First-principles data

An N atom (bonded to 2 H, and to 2 Ru of the surface) of intact adsorbed NH2 on Ru(0001), with a quarter layer of O in hcp hollows (2×2) (coverage 0.99 per nm²) was studied in PBEsol ΔSCF on r²SCAN+rVV10 geometries, where its N 1s XPS peak position on a Fermi-referenced binding-energy scale calibrated with one measured line equals 398.08 eV.
SiHCl* dissociation to SiCl* + H* on Si-terminated IrSi(011) (cell axes ordered b < a < c) was studied in r²SCAN+rVV10//rev-vdW-DF2 (remark: the same calculation in rev-vdW-DF2 missed its lab check; the saddle has no imaginary mode on a rigid slab), where its activation barrier relative to the adsorbed reactant equals 0.38 eV.
Within LAK on r²SCAN geometries, an O atom (bonded to 2 In and 1 Zn; 2.78 Å from the defect) at interstitial H (charge -1; as H on metal; nearest metals Ga at 1.6 Å, Zn at 1.7 Å, In at 2.9 Å, Zn at 3.0 Å and Zn at 3.5 Å) in glassy InGaZnO4 (remark: such values missed their lab check; a learned potential made the glass; usually not the lowest form at this charge; includes a lasting rearrangement of the glass) is found to have a NQCC C_Q for ¹⁷O of 5.10 MHz.
An O atom (in C8H20HfO4; bonded to C and Hf, and to Si of the surface) of reacted Hf(OEt)4 (split into C6H15HfO3 (on O) and C2H5O (on Si)) on am-SiO2 with a surface OH concentration of 4.1 per nm² (surface concentration Γ = 0.34 nm⁻²) was studied in PBEsol ΔSCF on r²SCAN+rVV10 geometries (remark: not checked against measurements; one small patch, and a learned potential made the glass; the surface is metastable, as it has a lower form; other products may be lower), where its core-level O 1s binding-energy shift (relative to O bonded to C and Hf in gaseous Hf(OEt)4) equals 1.67 eV.
Within HSE06, a V_Hf center in hafnium oxide (HfO2) [No. 29] (charge -3, spin 1/2, about C1 symmetry, nucleus: O with 2 Hf at 2.11 to 2.12 Å and 1 O at 2.20 Å, with the most spin) (remark: this charge is never the stable one; the electron may be partly the host's own) is found to have a smallest-magnitude principal value of the ¹⁷O hyperfine tensor of 75.6 MHz, a ¹⁷O principal hyperfine coupling constant (middle by magnitude) of 77.5 MHz, an oxygen-17 hyperfine interaction tensor eigenvalue farthest from zero of -292 MHz and a core-polarization contribution to the ¹⁷O isotropic hyperfine coupling constant of 106 MHz.
GdScO3 perovskite (SG Pnma, σij = 0, pseudocubic a ≤ b ≤ c) was studied in LDA (remark: not checked against measurements), where its average cation–anion–cation bond angle between linked octahedra equals 141.2 ° and its maximum deviation from 90° of the angles between lattice vectors equals 3.0 °.
the gas-phase reaction TaCl4(OSiH3) → TaCl3(OSiH3) + Cl was studied in PBE0-D3(BJ), where its initial-state Ta-Cl bond length for the ligand that is lost equals 2.334 angstrom, its cumulative Wiberg-Mayer bond order of the leaving ligand to the remaining fragment equals 0.89, its relaxed force constant of the cleaved bond, before cleavage equals 208 N/m, its atoms-in-molecules (AIM) charge on the leaving ligand in the reactant equals -0.58 e and its electronic dissociation energy to unrelaxed fragments equals 454 kJ/mol.
F on O's site next to a vacancy of O in HfZrO4 [Pc] (polar orthorhombic phase, Hf and Zr in alternate (001) planes, charge 0, spin 1/2, on the O site with 2 Hf and 1 Zr at a mean 2.11 Å and the O site with 2 Hf and 2 Zr at a mean 2.19 Å, about C1 symmetry, nucleus: O with 2 Hf at 2.03 to 2.13 Å and 1 Zr at 2.17 Å, 5.0 Å from the atom with the most spin) was studied in r²SCAN on HSE06 geometries (remark: in a test radical the isotropic part was over 25% off the all-electron value), where its ¹⁷O Fermi contact term equals -5.03 MHz and its ¹⁷O anisotropic HFCC A_aniso (A∥ = A_iso + 2A_aniso) equals -0.98 MHz.
A Ga atom (bonded to 5 O; 3.05 Å from the defect) at interstitial H (charge -1; as a hydroxyl; nearest metals In at 2.4 Å, In at 2.6 Å, In at 2.7 Å, In at 2.8 Å and Ga at 3.1 Å) in amorphous In-Ga oxide (In:Ga = 2:1) was studied in LAK on r²SCAN geometries (remark: such values missed their lab check; a learned potential made the glass; metals trap two of the electrons, and in HSE06 such forms are almost never as stable as charge +1), where its C_Q(⁷¹Ga) equals 15.5 MHz.
LuNiSn4 [No. 65] (after r2SCAN structural relaxation, unit cell with a < c < b) was studied in r2SCAN, where its ballistic-limit conductance per cross-sectional area, current crossing the (001) plane equals 0.415 ×10¹⁵ S/m², its ballistic-limit conductance per cross-sectional area, current crossing the (100) plane equals 0.486 ×10¹⁵ S/m², its ballistic-limit conductance per cross-sectional area, current crossing the (010) plane equals 0.183 ×10¹⁵ S/m², its ballistic-limit conductance per cross-sectional area, current crossing the (110) plane equals 0.482 ×10¹⁵ S/m², its ballistic-limit conductance per cross-sectional area, current crossing the (101) plane equals 0.442 ×10¹⁵ S/m² and its ballistic-limit conductance per cross-sectional area, current crossing the (011) plane equals 0.411 ×10¹⁵ S/m².
An interstitial nitrogen atom paired with a substitutional phosphorus atom on the copper site in copper (Cu) [No. 225] (108-site cell, d_pair = 4.02 Å, 1 host neighbor in common, CN(N–Cu) = 6) was studied in r2SCAN, where its V_rel(pair) − ΣV_rel(isolated defects) equals -0.3 Å^3, its maximum displacement d_max of the host atoms equals 0.16 angstrom, its QTAIM atomic charge q(N) equals -1.21 e, its nearest N–Cu separation equals 1.91 angstrom, its QTAIM atomic charge q(P) equals -0.57 e and its nearest P–Cu separation equals 2.42 angstrom.
Within PBEsol ΔSCF on r²SCAN+rVV10 geometries, a surface Si atom (bonded to Cl and 3 Si; 3.2 Å below the adsorbate-free surface's top heavy atom) beside intact adsorbed RuO4 on silicon (100) surface in the 2×1 reconstruction with one chlorine atom bonded to each dimer atom (surface concentration Γ = 0.85 nm⁻²) (remark: its lab check passed, but had no case like this; at best metastable, as a reacted form is lower; a bond of the surface opens) is found to have a Si 2p3/2 BE (vs. E_vac of the adsorbate-free surface, one-point calibration to experiment) of 105.74 eV and a Si 2p3/2 BE shift from the substrate signal of 0.73 eV.
thermal ALD of NbSi2 on Si-terminated NbSi2(10-12) from NbF5, then Si2Cl6, then H2 (doses: 10 Pa for 2 s then 100 Pa for 10 s then 100 Pa for 10 s, with 5 s purges) was studied in a mean-field microkinetic model on rev-vdW-DF2 (worse than guessing on published processes) (remark: this model missed its lab check; saturation is unsure, as dense layers rebuild the surface; no growth of NbSi2; that may be false, as this functional puts deposition too far uphill), where its net growth per cycle (GPC) of Nb at 400 °C equals -0.030 atoms/nm² and its net growth per cycle (GPC) of Si at 400 °C equals -0.061 atoms/nm².
Within ωB97M-V without VV10//ωB97X-D3(BJ), gaseous HfCpCl2 (name: dichloro(cyclopentadienyl)hafnium) is found to have a permanent dipole moment of 3.52 D.
the reaction of adsorbed cyclo[C(CHCH)CHCHCHCH] with adsorbed O to adsorbed cyclo[C(CHCH)CCHCHCH] and OH on Ir(211) was studied in rev-vdW-DF2 (remark: not checked against measurements), where its reaction energy relative to isolated adsorbed species, without coadsorbate interactions equals 0.02 eV.
Within scalar-relativistic Hartree-Fock, the fluorine–mercury neutral-atom pair in isolation (lowest electronic state found, head-on collision, vs. center-of-mass energy) (remark: not checked against measurements) is found to have a r_min(E = 1 eV) of 1.710 angstrom, a r_min(E = 3 eV) of 1.598 angstrom, a r_min(E = 10 eV) of 1.416 angstrom, a r_min(E = 30 eV) of 1.214 angstrom, a r_min(E = 100 eV) of 0.962 angstrom and a r_min(E = 300 eV) of 0.733 angstrom.
gaseous Hf(SiH3)4 (name: tetrakis(silyl)hafnium) was studied in ωB97M-V//ωB97X-D3(BJ), where its silicon 3p content of the orbital vacated by vertical electron removal equals 55 %, its hafnium 5d content of the orbital vacated by vertical electron removal equals 26 %, its hydrogen 1s content of the orbital vacated by vertical electron removal equals 9 %, its silicon 3s content of the orbital vacated by vertical electron removal equals 5 %, its fraction of the orbital vacated by vertical ionization not spanned by the occupied free-atom shells equals 5 % and its RMS radius of the vertically ionized orbital equals 2.5 angstrom.
IrAl (CsCl prototype), Σ5 (310)[001] symmetric tilt GB, Ti on Al site (replacing the least crowded aluminum atom, one solute atom for every 0.85 nm²) was studied in r2SCAN (remark: not checked against measurements), where its segregation energy relative to a substitutional site in bulk IrAl (negative = favorable segregation) equals -0.60 eV.
an added Cu atom in a-MgSiO3 (EF − E_VBM = Eg/2) was studied in PBEsol on r²SCAN geometries (remark: not checked against measurements; a learned potential made the glass), where its preferred charge state equals 1 e.
A Cl_C center in diamond (carbon) (defect charge -1, spin moment 2 μB, phonon-electron scattering not included) was studied in HSE06 (partly with r²SCAN force constants) + T-matrix and Boltzmann transport (remark: the same calculation in r2SCAN missed its lab check on dopants that give free carriers; leaves out scattering by the defect's spin or reorientation; from a small supercell, whose images affect the defect strongly), where its defect concentration for a 10% reduction in lattice thermal conductivity at room temperature equals 1.3e+18 per cm³ and its defect concentration for a 50% reduction in lattice thermal conductivity at room temperature equals 1.9e+19 per cm³.
cyclo[CCCCHCHCH]* → CCHCHCHCC* on Al-terminated RuAl(100) was studied in rev-vdW-DF2 (remark: this method missed its lab check; only an estimate, as no saddle converged), where its activation barrier relative to the adsorbed reactant equals 2.16 eV.
Within a collision-limit estimate on ωB97M-V//PBE0-D3(BJ) with Lindemann falloff, the gas-phase reaction AlBr2I → AlBr2 + I (remark: not checked against measurements) is found to have a log10 of an upper bound on the rate constant in s⁻¹ at 300 °C, in 100 Pa of N2 of -15.9.
Within binary-encounter-Bethe (BEB) theory on Hartree-Fock orbitals with an ωB97M-V threshold, gaseous Ga(PH3) (name: (phosphine)gallium) (remark: not checked against measurements) is found to have a maximum total ionisation cross section by electron impact of 9.52 Å² and an electron energy at which the ionization cross section peaks of 52 eV.
*SiH3SiH → *SiH3 + *SiH on the Si-terminated (110) facet of Mo5Si3 was studied in harmonic transition-state theory on r²SCAN+rVV10//rev-vdW-DF2 (remark: the same calculation in rev-vdW-DF2 missed its lab check on barriers; the saddle is mainly another motion than the bond's breaking), where its log10(kf/s⁻¹) at 200 °C equals 7.2, its log10(kf/s⁻¹) at 300 °C equals 8.2, its log10(kf/s⁻¹) at 400 °C equals 9.0 and its log10 of the backward rate constant in site⁻¹ s⁻¹ at 300 °C and unit coverages equals 3.8.
Within HSE06, a Cu_Ga center in hexagonal gallium nitride (charge -1, spin 1/2, about Cs symmetry, nucleus: Cu with 4 N at 1.96 to 2.05 Å, part of the defect and with the most spin) (remark: transition-metal guests' couplings missed their lab check; much of the isotropic part may be the PAW potential's error; the orbital term is left out, and may be large) is found to have a ⁶³Cu principal hyperfine coupling constant (smallest in magnitude) of 357 MHz, a principal value of A(⁶³Cu) with the second-largest magnitude of -440 MHz, a largest-magnitude principal ⁶³Cu HFCC of -521 MHz and a core spin-polarization contribution to A_iso(⁶³Cu) of -217 MHz.
Within r²SCAN+rVV10, the reaction Be (adatom) + Al (top layer) → Be (top layer) + Al (adatom) (an adatom's exchange into the top layer) on clean AlN(10-10) surface (1.23 nm² slab cell) is found to have a zero-point energy difference between transition state and initial state of -0.03 eV and a zero-point correction to ΔE_rxn of 0.00 eV.
The reaction AsH3(g) → AsH2* + H* (dissociative adsorption; AsH2 goes to the Ge atom and H to the Si atom) at the two atoms of one dimer (bare Si and bare Ge) on clean Si0.5Ge0.5(001)-(2×1), coherently strained to the Si lattice constant (−2.0%) (2.36 nm² slab cell) was studied in HSE06-D3(BJ)//r²SCAN+rVV10 (remark: r2SCAN+rVV10 missed its lab check on barriers; a higher saddle may lie on the way; one random arrangement of the alloy), where its relative energy of the transition state (zero = separated reactants) equals 0.01 eV and its reverse reaction barrier equals 2.28 eV.
Within r²SCAN+rVV10, a 6-atom Re cluster on monolayer WSe2 (lowest form found, unreacted with the surface) (remark: this method missed its lab check) is found to have an E_form per atom (vs. bulk metal) of 3.44 eV and a cohesive energy per atom of the adsorbed cluster, including its bonding to the surface, vs. free atoms (positive = bound) of 4.52 eV.
Within HSE06 (partly with r²SCAN force constants) + T-matrix and Boltzmann transport, a Se_O center in β-gallium oxide [No. 12] (threefold-coordinated O site with two octahedral Ga neighbors, neutral charge state, defect concentration 1×10²⁰ cm⁻³, directionally averaged) (remark: the same calculation in r2SCAN missed its lab check) is found to have a LTC at room temperature with the defect modelled solely by its mass difference ΔM of 15.3 W/(m K) and a lattice thermal conductivity at room temperature with defect scattering from force-constant changes only of 14.6 W/(m K).
Within r²SCAN-D4//ωB97X-D3(BJ), the process e⁻ + InCl2(NiPr2) → InCl2 + NiPr2⁻ (dissociative attachment, gas phase) (remark: not checked against measurements) is found to have a minimum energy thermochemically required for the reaction at 0 K of 1.48 eV.
Co(CO)2* dissociation into Co(CO)* and CO* on the Co/Si-terminated CoSi2(110) surface was studied in r²SCAN+rVV10//rev-vdW-DF2 (remark: the same calculation in rev-vdW-DF2 missed its lab check; no saddle was found on the path), where its peak energy of the proposed reaction pathway with respect to the adsorbed reactant equals 0.19 eV.
gaseous MoCl4I⁻ (triplet, anion of: tetrachloroiodomolybdenum) was studied in ωB97X-D3(BJ), where its zero-point energy equals 0.158 eV, its min. harmonic vib. freq. equals 67 1/cm and its maximum harmonic wavenumber ν̃_max equals 425 1/cm.